Task: estimate the transition-state theory on rev-vdW-DF2//r²SCAN+rVV10 result for the reaction [C4H10O3P]H* + Hf(NEtMe)4 → [C4H10O3P]Hf(NEtMe)3* + HNEtMe (Hf(NEtMe)4 = tetrakis(ethylmethylamido)hafnium) at a full inhibitor layer of butylphosphonic acid (bound by BuPO3H2 → PC4H10O3* + ½ H2; 5.7 per nm²), less one molecule per cell, on Ru(0001) (clean surface) (A = 1.57 nm², P = 10 Pa) (remark: not checked against measurements; a chelated product may be lower; a higher saddle may lie on the way; a product has no bond to the surface, and might desorb; from a constrained structure, not a true saddle; the reference layer relaxed to a lower form; the separated products may be too high; with estimated vibrations).
Answer: log10 of the net rate per site in s⁻¹, ignoring competing reactions (150 °C) -25.3, log10 of the net rate per site in s⁻¹, ignoring competing reactions (250 °C) -21.8 and log10 of the net rate per site in s⁻¹, ignoring competing reactions (350 °C) -19.4

Q: What does transition-state theory on rev-vdW-DF2//r²SCAN+rVV10 give for the reaction [C4H4N]* + MoCl5 → Cl* + [C4H4N]MoCl4* at a full inhibitor layer of pyrrole (bound by pyrrole → C4H4N* + ½ H2; 4.6 per nm²) on Mo(110) (clean surface) (A = 1.54 nm², P = 10 Pa) (remark: not checked against measurements; an unconfirmed saddle; each molecule is taken to wait as the bound ion; the adsorbed precursor is ionized, so this holds only at about one per cell; the product can fall back, so it assumes a further step that takes 1 s; with estimated vibrations)?
A: The log10 of the net rate per site in s⁻¹, ignoring competing reactions (250 °C) is -6.2, the log10 of the net rate per site in s⁻¹, ignoring competing reactions (400 °C) is -5.4 and the log10 of the net rate per site in s⁻¹, ignoring competing reactions (550 °C) is -6.7.

Q: What does transition-state theory on rev-vdW-DF2//r²SCAN+rVV10 give for the reaction O-H* + HfCp2Me2 → O-Hf(C5H5)2Me* + CH4 (HfCp2Me2 = bis(cyclopentadienyl)dimethylhafnium) at a full inhibitor layer of trimethoxy(propyl)silane (bound by Si(nPr)(OMe)3 + H* → SiC5H13O2* + CH4O; 2.8 per nm²), less one molecule per cell, on a-SiO₂ with an OH site density of 4.1 sites/nm² (A = 1.45 nm², P = 10 Pa) (remark: not checked against measurements; one patch of a glass that a learned potential made; the slab has a lower form; with estimated vibrations)?
A: The log10 of the net rate per site in s⁻¹, ignoring competing reactions (150 °C) is -6.9, the log10 of the net rate per site in s⁻¹, ignoring competing reactions (250 °C) is -6.2 and the log10 of the net rate per site in s⁻¹, ignoring competing reactions (350 °C) is -5.7.

Q: What does transition-state theory on optB88-vdW//r²SCAN+rVV10 give for the reaction N-H* + Ru(EtCp)(dmpd) → N-Ru(EtCp)* + Hdmpd (Ru(EtCp)(dmpd) = (2,4-dimethylpentadienyl)(ethylcyclopentadienyl)ruthenium) at a full inhibitor layer of butanal (bound by butanal → C4H8O*; 0.9 per nm²) on amorphous Si₃N₄, surface groups: 4.3 NH₂/nm² + 4.3 NH/nm² (A = 1.16 nm², P = 10 Pa) (remark: not checked against measurements; crowded by its periodic images; from a constrained structure, not a true saddle; its edge-sharing tetrahedra may be unusually reactive; one patch of a glass that a learned potential made; the slab has a lower form; with estimated vibrations)?
A: The log10 of the net rate per site in s⁻¹, ignoring competing reactions (150 °C) is -3.8, the log10 of the net rate per site in s⁻¹, ignoring competing reactions (250 °C) is -3.1 and the log10 of the net rate per site in s⁻¹, ignoring competing reactions (350 °C) is -2.7.